Simulation summary

When the ligand transfer F* + Zn(C2H5)2 → C2H5* + ZnF(C2H5), which hands C2H5 to a top Zn atom (originally bonded to 4 F and 1 O) on surface-fluorinated wurtzite ZnO(10-10), θ(F) = 11.9 nm⁻² (1.34 nm^2 surface supercell) is calculated with HSE06-D3(BJ)//r²SCAN+rVV10 (remark: r2SCAN+rVV10 missed its lab check on barriers; other bonds change too; the saddle may be that of another motion; the surface is metastable, as it has a lower form), the transition-state energy (relative to the separated reactants) is -0.42 eV and the reverse barrier (from an intermediate) is 0.11 eV. When the reaction MoO2Cl2 → MoO2Cl* + Cl* at a full inhibitor layer of pyrrole (bound by pyrrole → C4H4N* + ½ H2; 4.6 per nm²) on Mo(110) (clean surface) (simulation cell cross-section 1.54 nm²) is calculated with r²SCAN+rVV10 (remark: not checked against measurements; the inhibitors move aside, over an unknown barrier; the top may be a constrained point on the way into the layer), the transition-state energy (relative to the separated reactants) is -0.63 eV. When the reaction Si-O + H2O → Si-OH + H-O of one molecule with one Si-O bond in SiOCN (amorphous, 11 at% H, model formula Si40O40N18C10H14) (one representative 1.63 Å bond in a 126° Si–O–Si linkage, with 2 O, 1 N and 1 C ligands on the attacked Si and 2 Si on the leaving O) is calculated with PBE0-D3(BJ) on r²SCAN+rVV10 geometries (remark: barely checked against measurements; the glass is a bond-switching model; probably about 0.2 eV too low, to judge by coupled cluster on molecules; the attacked bond doesn't fully break), the transition-state energy (relative to the free gas and the empty glass) is 1.33 eV and the activation barrier (from the molecule's lowest state beside the bond) is 2.07 eV. We ran rev-vdW-DF2 on r²SCAN+rVV10 geometries on the reaction Si-Si + H2O → Si-OH + H-Si of one molecule with one Si-Si bond in amorphous H12Si108 (a-Si:H, 10 at.% H) (at one 2.43 Å bond picked for a low transition state and for a low product, with the attacked Si bonded to 4 Si, and the leaving Si to 4 Si at angles of 62°, 91° and 119° to the bond) (remark: barely checked against measurements; a learned potential made the glass; some cells of the glass have a lower form; probably about 0.2 eV too low, to judge by coupled cluster on molecules; the highest of 2 saddles) and found that its transition-state energy (relative to the free gas and the empty glass) is 0.78 eV. When the reaction Ru(EtCp)2 → C14H17Ru* + H* (by C-H scission; Ru(EtCp)2 = bis(ethylcyclopentadienyl)ruthenium) at a full inhibitor layer of butylamine (bound by BuNH2 → C4H10N* + ½ H2; 2.5 per nm²), less one molecule per cell, on Ru(0001) (clean surface) (simulation cell cross-section 1.57 nm²) is calculated with optB88-vdW//r²SCAN+rVV10 (remark: not checked against measurements; a higher saddle may lie on the way; an unconfirmed saddle; the inhibitors move aside, over an unknown barrier), the transition-state energy (relative to the separated reactants) is -1.02 eV, the activation barrier (from the adsorbed state) is 0.19 eV and the shift of the transition-state energy by the inhibitor (inhibited less uninhibited surface, each at its best site) is 0.65 eV. We ran rev-vdW-DF2 on r²SCAN+rVV10 geometries on the reaction Si-OH + NH3 → Si-NH2 + H2O of one molecule with one Si-OH bond in a-SiO2 with OH:Si = 1:6 (Si36O75H6 cell) (minimum from a search over such bonds) (remark: barely checked against measurements; the glass is a bond-switching model; probably about 0.2 eV too low, to judge by coupled cluster on molecules) and found that its transition-state energy (relative to the free gas and the empty glass) is 0.84 eV. When the reaction Ru(EtCp)2 → C14H17Ru* + H* (by C-H scission; Ru(EtCp)2 = bis(ethylcyclopentadienyl)ruthenium) at a full inhibitor layer of aniline (bound by aniline → C6H6N* + ½ H2; 2.0 per nm²), less one molecule per cell, on bare W(110) (1.48 nm² cell) is calculated with rev-vdW-DF2//r²SCAN+rVV10 (remark: not checked against measurements), the transition-state energy (relative to the separated reactants) is -2.57 eV, the activation barrier (from the adsorbed state) is 0.38 eV, the shift of the transition-state energy by the inhibitor (inhibited less uninhibited surface, each at its best site) is 0.89 eV and the reaction energy (from the separated reactants to the adsorbed products) is -3.47 eV. We ran r²SCAN+rVV10 on the reaction [C2H5O]* + Ru(EtCp)2 → EtCp* + [C2H5O]Ru(EtCp) (Ru(EtCp)2 = bis(ethylcyclopentadienyl)ruthenium) at a full inhibitor layer of ethanol (bound by EtOH + OH* → C2H5O* + H2O; 4.7 per nm²) on a-Ta2O5 with a surface OH coverage of 4.7 per nm² (simulation cell cross-section 1.27 nm²) (remark: not checked against measurements; from a constrained structure, not a true saddle; one patch of a glass that a learned potential made; the products lie above the transition state; the slab has a lower form) and found that its transition-state energy (relative to the separated reactants) is 2.07 eV. We ran rev-vdW-DF2//r²SCAN+rVV10 on the reaction [C2H3O2]* + HfI4 → I* + [C2H3O2]HfI3 at a full inhibitor layer of acetic acid (bound by AcOH + NH2* → C2H3O2* + NH3; 4.3 per nm²) on amorphous Si3N4 with 4.3 NH2 and 4.3 NH per nm² (1.16 nm² cell) (remark: not checked against measurements; its edge-sharing tetrahedra may be unusually reactive; one patch of a glass that a learned potential made; the slab has a lower form) and found that its transition-state energy (relative to the separated reactants) is 1.59 eV, its activation barrier (from the adsorbed state) is 2.63 eV, its reaction energy (from the separated reactants to the adsorbed products) is 0.36 eV and its reaction energy (from the separated reactants to the separated products) is 0.30 eV. When the reaction Hf(NMe2)4 → Hf(NMe2)3* + NMe2* (Hf(NMe2)4 = tetrakis(dimethylamido)hafnium) at a full inhibitor layer of trimethoxy(propyl)silane (bound by Si(nPr)(OMe)3 → SiC5H13O2* + CH3O*; 1.3 per nm²), less one molecule per cell, on bare C54-phase TiSi2(001) (simulation cell cross-section 1.57 nm²) is calculated with r²SCAN+rVV10 (remark: not checked against measurements; the slab has a lower form), the transition-state energy (relative to the separated reactants) is -2.76 eV, the activation barrier (from the adsorbed state) is 0.70 eV, the shift of the transition-state energy by the inhibitor (inhibited less uninhibited surface, each at its best site) is 0.05 eV and the reaction energy (from the separated reactants to the adsorbed products) is -3.14 eV. We ran optB88-vdW//r²SCAN+rVV10 on the reaction [C2H2N3]* + MoCl5 → Cl* + [C2H2N3]MoCl4* at a full inhibitor layer of 1,2,4-triazole (bound by triazole → C2H2N3* + ½ H2; 5.6 per nm²) on bare TiN(100) (1.78 nm² cell) (remark: not checked against measurements; from a constrained structure, not a true saddle) and found that its transition-state energy (relative to the separated reactants) is 3.55 eV. When the reaction [CHO2]* + Ru(tmm)(CO)3 → [CHO2]Ru(tmm)(CO)2* + CO (Ru(tmm)(CO)3 = tricarbonyl(trimethylenemethane)ruthenium) at a full inhibitor layer of HCOOH (bound by HCOOH + OH* → CHO2* + H2O; 4.1 per nm²) on a-SiO2 with a surface OH coverage of 4.1 per nm² (simulation cell cross-section 1.45 nm²) is calculated with rev-vdW-DF2//r²SCAN+rVV10 (remark: not checked against measurements; an unconfirmed saddle; one patch of a glass that a learned potential made; the slab has a lower form), the transition-state energy (relative to the separated reactants) is 1.48 eV and the activation barrier (from the adsorbed state) is 1.94 eV. When the reaction O-[C6H11]* + MoO2Cl2 → O-MoOCl2(O[C6H11])* at a full inhibitor layer of 3-hexyne (bound by hexyne + H* → C6H11*; 2.5 per nm²) on amorphous HfO2 with 6.7 OH per nm² (1.19 nm² cell) is calculated with r²SCAN+rVV10 (remark: not checked against measurements; from a constrained structure, not a true saddle; one patch of a glass that a learned potential made), the transition-state energy (relative to the separated reactants) is 0.96 eV and the activation barrier (from the adsorbed state) is 1.39 eV. When the reaction Si-H + NH3 → Si-NH2 + H2 of one molecule with one Si-H bond in Si46N32C26H28 model of a-SiCN:H at 21 at% H (averaged over 3 representative bonds) is calculated with r²SCAN on r²SCAN+rVV10 geometries (remark: barely checked against measurements; the glass is a bond-switching model; this glass's gap and easiest reactions may be those of defects; probably about 0.2 eV too low, to judge by coupled cluster on molecules; at some sites a higher saddle may lie on the way), the transition-state energy (relative to the free gas and the empty glass) is 2.23 eV and the activation barrier (from the molecule's lowest state beside the bond) is 1.92 eV. We ran HSE06-D3(BJ)//r²SCAN+rVV10 on the reaction O-[C4H12NSi]* + Hf(NMe2)4 → O-Hf(NMe2)3* + [C4H12NSi]NMe2* (Hf(NMe2)4 = tetrakis(dimethylamido)hafnium) at a full inhibitor layer of bis(dimethylamino)dimethylsilane (bound by SiMe2(NMe2)2 + H* → SiC4H12N* + C2H7N; 2.3 per nm²) on hydroxylated monoclinic ZrO2(-111), with 4.5 bridging OH per nm² (1.33 nm² cell) (remark: not checked against measurements; from a constrained structure, not a true saddle; the reference layer relaxed to a lower form) and found that its transition-state energy (relative to the separated reactants) is 3.36 eV and its activation barrier (from the adsorbed state) is 4.00 eV. We ran r²SCAN+rVV10 on the reaction O-H* + Ru(tmm)(CO)3 → O-Ru(CO)3(tmm·H)* (Ru(tmm)(CO)3 = tricarbonyl(trimethylenemethane)ruthenium) at a full inhibitor layer of 3-hexyne (bound by hexyne + H* → C6H11*; 2.7 per nm²), less one molecule per cell, on amorphous MoO3 slab with a surface OH density of 4.1 per nm², modeling the native oxide on molybdenum (simulation cell cross-section 1.46 nm²) (remark: not checked against measurements; a surface atom is drawn up, over an unknown barrier; an unconfirmed saddle; one patch of a glass that a learned potential made) and found that its transition-state energy (relative to the separated reactants) is 0.95 eV, its activation barrier (from the adsorbed state) is 1.74 eV and its shift of the transition-state energy by the inhibitor (inhibited less uninhibited surface, each at its best site) is 0.90 eV. We ran rev-vdW-DF2 on r²SCAN+rVV10 geometries on the reaction Si-C + NH3 → Si-NH2 + H-C of one molecule with one Si-C bond in amorphous silicon oxycarbide with 9% C and no H (modelled as Si42C10O64) (at one 1.94 Å bond picked for a low transition state, with the attacked Si bonded to 3 O and 1 C, and the leaving C to 4 Si at angles of 106°, 110° and 114° to the bond) (remark: barely checked against measurements; the glass is a bond-switching model; probably about 0.2 eV too low, to judge by coupled cluster on molecules) and found that its transition-state energy (relative to the free gas and the empty glass) is 0.44 eV and its activation barrier (from the molecule's lowest state beside the bond) is 1.11 eV. We ran PBE0-D3(BJ) on r²SCAN+rVV10 geometries on the reaction Si-O + H2 → Si-H + H-O of one molecule with one Si-O bond in Si27C18O45H54 supercell representing low-k OSG (SiCOH) with 2 terminal methyls per 3 Si (for one representative 1.64 Å Si–O bond, attacked Si coordinated by 3 O and 1 C, leaving O by 2 Si, Si–O–Si angle 134°) (remark: barely checked against measurements; the glass is a bond-switching model; probably about 0.2 eV too low, to judge by coupled cluster on molecules) and found that its transition-state energy (relative to the free gas and the empty glass) is 2.68 eV and its activation barrier (from the molecule's lowest state beside the bond) is 2.79 eV. When the reaction O-H* + Ru(EtCp)2 → O-Ru(EtCp)* + EtCpH (Ru(EtCp)2 = bis(ethylcyclopentadienyl)ruthenium) at a full inhibitor layer of (dimethylamino)trimethylsilane (bound by SiMe3(NMe2) + H* → SiC3H9* + C2H7N; 2.7 per nm²), less one molecule per cell, on a-Al2O3 with a surface OH coverage of 7.2 per nm² (simulation cell cross-section 1.11 nm²) is calculated with rev-vdW-DF2//r²SCAN+rVV10 (remark: not checked against measurements; an unconfirmed saddle; one patch of a glass that a learned potential made; the slab has a lower form), the transition-state energy (relative to the separated reactants) is 2.03 eV, the activation barrier (from the adsorbed state) is 2.86 eV and the shift of the transition-state energy by the inhibitor (inhibited less uninhibited surface, each at its best site) is 1.09 eV. When the reaction Ti-O + NH3 → Ti-NH2 + H-O of one molecule with one Ti-O bond in TiO2 in non-crystalline form (single typical site: bond length 1.92 Å, Ti under attack with 6 O neighbors, departing O with 3 Ti neighbors and angles to the bond of 97° and 155°) is calculated with r²SCAN on r²SCAN+rVV10 geometries (remark: barely checked against measurements; a learned potential made the glass; other bonds change too; probably about 0.2 eV too low, to judge by coupled cluster on molecules; the search is unsure in glasses with a metal; the attacked bond doesn't fully break), the transition-state energy (relative to the free gas and the empty glass) is 2.41 eV and the activation barrier (from the molecule's lowest state beside the bond) is 0.51 eV. We ran optB88-vdW//r²SCAN+rVV10 on the reaction HfI4 → HfI3* + I* at a full inhibitor layer of 3-hexyne (bound by hexyne → C6H9* + ½ H2; 2.7 per nm²), less one molecule per cell, on bare Cu(111) (1.48 nm² cell) (remark: not checked against measurements; the inhibitors move aside, over an unknown barrier) and found that its transition-state energy (relative to the separated reactants) is -2.16 eV, its activation barrier (from the adsorbed state) is 0.05 eV, its shift of the transition-state energy by the inhibitor (inhibited less uninhibited surface, each at its best site) is -0.20 eV and its reaction energy (from the separated reactants to the adsorbed products) is -2.48 eV. We ran rev-vdW-DF2//r²SCAN+rVV10 on the reaction Ru(tmm)(CO)3 → Ru(tmm)(CO)2* + CO (Ru(tmm)(CO)3 = tricarbonyl(trimethylenemethane)ruthenium) at a full inhibitor layer of aniline (bound by aniline + OH* → C6H6N* + H2O; 4.2 per nm²), less one molecule per cell, on Cu2O(100) surface bearing 5.6 bridging OH groups per nm², representing the native oxide of copper (simulation cell cross-section 1.43 nm²) (remark: not checked against measurements; from a constrained structure, not a true saddle) and found that its transition-state energy (relative to the separated reactants) is 1.42 eV, its activation barrier (from the adsorbed state) is 1.91 eV and its shift of the transition-state energy by the inhibitor (inhibited less uninhibited surface, each at its best site) is 0.50 eV. When the reaction Si-CH3 + NH3 → Si-NH2 + CH4 of one molecule with one Si-CH3 bond in organosilicate glass (SiCOH) with one methyl group to each Si (modelled as Si22C22O33H66) (at one 1.84 Å bond picked for a low product, with the attacked Si bonded to 3 O and 1 C, and the leaving C to 3 H and 1 Si at angles of 110°, 112° and 112° to the bond) is calculated with PBE0-D3(BJ) on r²SCAN+rVV10 geometries (remark: barely checked against measurements; the glass is a bond-switching model; probably about 0.2 eV too low, to judge by coupled cluster on molecules), the transition-state energy (relative to the free gas and the empty glass) is 2.48 eV and the activation barrier (from the molecule's lowest state beside the bond) is 2.76 eV. We ran r²SCAN+rVV10 on the reaction Si-O + NH3 → Si-NH2 + H-O of one molecule with one Si-O bond in P2O5-SiO2 glass with an atomic ratio Si:P of 8:1 (model composition Si32P4O74) (at one 1.63 Å bond picked for a low transition state and for a low product, with the attacked Si bonded to 4 O, and the leaving O to 1 P and 1 Si at an angle of 155° to the bond) (remark: barely checked against measurements; the glass is a bond-switching model; probably about 0.2 eV too low, to judge by coupled cluster on molecules; a higher saddle may lie on the way) and found that its transition-state energy (relative to the free gas and the empty glass) is 0.34 eV and its activation barrier (from the molecule's lowest state beside the bond) is 1.08 eV. We ran HSE06-D3(BJ)//r²SCAN+rVV10 on the reaction O-H* + MoO2Cl2 → O-MoO2Cl* + HCl at a full inhibitor layer of (dimethylamino)trimethylsilane (bound by SiMe3(NMe2) + H* → SiC3H9* + C2H7N; 3.4 per nm²), less one molecule per cell, on Si(100)-(2×1), with one OH and one H on each dimer, and every OH on the same side of the row (1.18 nm² cell) (remark: not checked against measurements; an unconfirmed saddle) and found that its transition-state energy (relative to the separated reactants) is -0.03 eV, its activation barrier (from the adsorbed state) is 0.90 eV and its shift of the transition-state energy by the inhibitor (inhibited less uninhibited surface, each at its best site) is 0.26 eV. When the reaction Si-N + HF → Si-F + H-N of one molecule with one Si-N bond in Si36N22C28H54 model of a-SiCN:H at 39 at% H (one representative scissile bond of 1.73 Å making angles of 100° and 131° at N, first shells: 1 H and 3 N around the attacked Si, 3 Si around the leaving N) is calculated with r²SCAN+rVV10 (remark: barely checked against measurements; the glass is a bond-switching model; probably about 0.2 eV too low, to judge by coupled cluster on molecules; the attacked bond doesn't fully break; a higher saddle may lie on the way), the transition-state energy (relative to the free gas and the empty glass) is 0.83 eV and the activation barrier (from the molecule's lowest state beside the bond) is 1.43 eV.